Simulation summary

[r2SCAN] Mg3CrO6 [R3]: cell volume per atom = 9.9 Å³ per atom
[vdW-DF3-opt2] cubic perovskite BaNbO3 [Pm-3m], at 3 GPa: calculated band-gap energy = 0.00 eV
[PET-MAD-S 1.6 (machine-learned potential)] Ag2BiSbSe4 [Cmme]: Voigt–Reuss–Hill shear modulus = 20.05 GPa, VRH Young's modulus = 54.11 GPa, Voigt-Reuss-Hill Poisson ratio ν_VRH = 0.350, polycrystalline longitudinal elastic wave velocity vl = 3.449 km/s, S-wave velocity of the polycrystalline material = 1.659 km/s, θD^el = 191.0 K
[r2SCAN] TaNb2VN4 [Pmm2], +3% biaxial strain parallel to (001), zero out-of-plane strain: lowest zone-centre optic mode frequency (negative when imaginary) = 162.0 1/cm
[BEEF-vdW] CaCuGa6 [P4/mmm], under 5 GPa: cell volume per atom = 18.2 Å³ per atom
[r2SCAN] PdInSn [R3m]: electronic DOS in a window of about ±0.2 eV centered on the Fermi energy = 0.410 states/eV per atom, average Fermi velocity = 7.974 10⁵ m/s
[HSE06] Zn4O3S [I-42m], -0.8% uniaxial deformation along [110]: calculated band-gap energy = 2.28 eV
[TM] Sn3SSe3Te2 [P3m1]: electronic DOS in a window of about ±0.2 eV centered on the Fermi energy = 0.227 states/eV per atom
[PBEsol] Zr2Ni2GeSb [I-42d]: E_form = -0.76 eV/atom
[HSE06] Cr2PdS6 [P-31m], under 2 GPa: net magnetic moment μ = 0.52 μB/atom
[PBEsol] LaPdZn [Pnma], +2% uniaxial deformation along [001]: cell volume per atom = 20.8 Å³ per atom
[PBEsol] InGa4PAs4 [R3m], under 2 GPa: calculated Eg (direct) = 0.197 eV
[PBEsol] Pd4Au5 [C2/m] (remark: doubtful: two programs disagree under PBEsol): cell volume per atom = 16.1 Å³ per atom
[HISS] TiRu4In [F-43m]: lowest zone-centre optic mode frequency (negative when imaginary) = -102.9 1/cm
[r2SCAN] Al6N5P [R3]: hole effective mass mh* harmonically averaged over directions = 0.912 m_0, Voigt–Reuss–Hill shear modulus = 104.8 GPa, VRH Young's modulus = 262.4 GPa, C11 = 337.0 GPa, C12 = 121.3 GPa
[r2SCAN] La3Y2LuO9 [P3m1], (10-10) biaxial strain, ε = -0.75%: calculated Eg (direct) = 3.941 eV
[vdW-DF-cx] TaSn [I4/mmm], on the lattice of VSn: calculated band-gap energy = 0.00 eV
[PBEsol] Al2SSe2 [I41md], at 2 GPa: calculated band-gap energy = 2.25 eV
[AM05] ScAgSe2 [P-3m1]: hole effective mass mh* harmonically averaged over directions = 0.251 m_0
[r2SCAN] Ag2Cu3CoSn2 [Pm], under 6 GPa: electronic DOS in a window of about ±0.2 eV centered on the Fermi energy = 0.460 states/eV per atom
[PBEsol] Co8Ni [I4/mmm] (remark: without LO-TO splitting): highest phonon wavenumber at q = 0 (without LO–TO splitting) = 275 1/cm
[SevenNet-l3i5 (machine-learned potential)] Mg2TiSiN4 [Pmc2_1]: E_form = -1.23 eV/atom
[r2SCAN] Ag3Cu2NiSn2 [R3m], under 16 GPa: cell volume per atom = 14.6 Å³ per atom
[HSE06] Ca2VCrF10 [P-1], at 6 GPa: net magnetic moment μ = 0.36 μB/atom
[PET-OMAD-S (machine-learned potential)] In4SbSe3 [I4/mmm], (001) biaxial strain, ε = +0.5%: cell volume per atom = 25.2 Å³ per atom
[r2SCAN] FeNi4PdSb [P4/mmm]: net magnetic moment μ = 0.00 μB/atom
[PBEsol] Tl2YBiS4 [Imma]: crystal density = 6.958 g/cm3, average nearest-neighbor distance ⟨dNN⟩ = 2.823 Å, a-axis length = 8.021 Å, b = 11.78 Å, c-axis length = 8.435 Å
[MACE-MPA-0 (machine-learned potential)] Ce2AgAuSn2 [P3m1]: Voigt–Reuss–Hill shear modulus = 38.34 GPa, VRH Young's modulus = 96.33 GPa, C11 = 134.4 GPa, C12 = 58.11 GPa, C13 = 44.64 GPa, C33 = 69.50 GPa
[SOGGA] ScFeSb [P6_3mc], FM: E_form = -0.50 eV/atom
[PBEsol] Zr2CoNiSi2 [C2/m] (remark: without LO-TO splitting): highest phonon wavenumber at q = 0 (without LO–TO splitting) = 411 1/cm
[r2SCAN] SnGe9Si2 [P-4m2] (remark: doubtful): electron band mass = 0.16 m_0
[r2SCAN] L12 Pd3Sn [Pm-3m]: Voigt–Reuss–Hill shear modulus = 62.22 GPa, VRH Young's modulus = 166.1 GPa, C11 = 231.2 GPa, C12 = 136.0 GPa, C44 = 74.45 GPa, Voigt-Reuss-Hill Poisson ratio ν_VRH = 0.335